Calculated properties

* Sc4AlInN6 (Cm): PBEsol (remark: doubtful: it includes the strain energy of another functional's geometry) energy of mixing from Sc5InN6 and Al5InN6 in the C2/m structure 39.11 meV/atom